Simulation summary

FeIr₅ (No. 65), (1 5 1) surface plane / r2SCAN+rVV10 / E_vac − EF: 5.25 eV
ScAsTe (Pnma), (103) surface / r2SCAN / surface energy γ: 0.61 J/m²